Q: What does r2SCAN give for Al₃VHf₂ (P6₃/mmc)?
A: The mean Bader charge (Hf) is 0.95 e, the mean Bader charge (V) is -0.16 e and the mean Bader charge (Al) is -0.58 e.